Simulation summary

Q: What does r2SCAN+SOC give for the (100) face of tetragonal SrCu$_{2}$As$_{2}$ (space group P4/nmm, No. 129) (8.5 Å film)?
A: The work function is 4.11 eV.

Q: What does DFT (LDA) give for the (100) face of tetragonal ScZr$_{2}$Ni$_{2}$ (space group P4/mbm, No. 127) (3.6 Å film)?
A: The work function is 3.65 eV.

Q: What does DFT-PBEsol give for the (010) face of orthorhombic MgZr$_{3}$Pt$_{2}$PdIn$_{2}$ (space group Amm2, No. 38) (6.5 Å film)?
A: The work function is 4.07 eV.

Q: What does HSE12s+SOC give for the (110) face of tetragonal YScRuAg (space group P4mm, No. 99) (11.7 Å film)?
A: The work function is 3.58 eV.

Q: What does DFT-HSE06 give for the (110) face of tetragonal Hf$_{4}$ZrC$_{5}$ (space group I4/m, No. 87) (5.2 Å film) (remark: doubtful)?
A: The work function is 3.76 eV.

Q: What does DFT-r2SCAN give for the (010) face of orthorhombic YWO$_{4}$ (space group Cmmm, No. 65) (13.8 Å film)?
A: The work function is 3.81 eV.

Q: What does DFT-r2SCAN give for a neutral S vacancy defect ($\mathrm{Vac_{S}}$) (site 1 of 3) in a sheet of Hf$_{2}$S$_{3}$Te (36-atom cell) (remark: doubtful)?
A: The work function is 4.63 eV.

Q: What does DFT-HSE06 give for the (001) face of monoclinic Ca$_{2}$AgGaN (space group P2$_{1}$/m, No. 11) (22.1 Å film)?
A: The work function is 2.45 eV.